According to r2SCAN, cleavage on the (100) plane of KTaO3 (Pm-3m) (cubic perovskite structure, cut between atomic planes 2.00 Å apart, with K and O outermost on one side and Ta and O on the other) (remark: not checked against measurements) has a critical cleavage stress σc for rigid separation of 28.4 GPa and a displacement jump at peak traction of 0.45 angstrom.